First-principles data

Compound & System & Functional & Remark & Isotropic ²⁷Al hyperfine coupling a [MHz] & Axial ²⁷Al hyperfine coupling b (A∥ = a + 2b) [MHz] \\
\hline
wurtzite AlN & aluminum-site cobalt (CoAl), charge -2, spin 1, about C1 symmetry, nucleus: Al with 4 N at 1.81 to 1.92 Å, 3.02 Å from the atom with the most spin & PBEsol on HSE06 geometries & the isotropic part lacks core polarization & 4.68 & 0.65 \\
alpha-Al$_2$O$_3$ & aluminum-site cadmium (CdAl), charge +1, spin 1, about C3 symmetry, nucleus: Al with 6 O at 1.85 to 1.98 Å, 1.88 Å from the atom with the most spin, mean of 3 alike & PBEsol on HSE06 geometries & the isotropic part lacks core polarization & -3.36 & 0.47 \\